formula  symmetry  system  functional  remark  result
the reaction Ru(acac)2(CO)* → Ru(acac)(CO)* + acac* on Ru/Si-terminated CsCl-type RuSi(110)  -  acac: acetylacetonate  RPBE//rev-vdW-DF2  this method puts whole depositions too far uphill  ΔEr (each adsorbed species calculated separately) -0.09 eV
CH₂C(CH₂)N* on Ni/Si-terminated NiSi(111) with Si* preadsorbed at 13.0 nm⁻²  -  1.16 nm² surface supercell  RPBE//rev-vdW-DF2  the same calculation in rev-vdW-DF2 missed its lab check on clean surfaces  reaction energy to form it from the gases CH₄, NH₃ and H₂ 3.71 eV
a-SiO₂ (4.1 OH/nm²)  -  reaction O-H* + Ru(EtCp)2 → O-Ru(EtCp)* + EtCpH (Ru(EtCp)2 = bis(ethylcyclopentadienyl)ruthenium) at a full inhibitor layer of (3-aminopropyl)triethoxysilane (bound by APTES + H* → SiC7H18NO2* + C2H6O; 1.4 per nm²), 1.45 nm² surface unit cell  r2SCAN+rVV10  not checked against measurements; one patch of a glass that a learned potential made; the separated products may be too high; the slab has a lower form  reaction energy to the fully separated products, referenced to the separated reactants 1.82 eV
B-Ta2O5  C2/c  Hf on Ta's site  DD-RSH-CAM  spin-orbit coupling matters here, and is left out; less sure for a partly filled d or f shell; this method missed its lab check  (1+/0) thermodynamic transition level above the valence band edge 1.48 eV; (1+/0) thermodynamic transition level below the conduction band edge 4.17 eV; (0/1-) thermodynamic transition level above the valence band edge 1.72 eV; (0/1-) thermodynamic transition level below the conduction band edge 3.94 eV